GaMe3 adsorbed on Co(0001), with a full layer of H in fcc hollows, associative (non-dissociative) adsorption at 1.19 nm⁻² | r2SCAN+rVV10 | smallest interatomic distance between non-bonded adsorbate Ga and surface H atoms 2.53 angstrom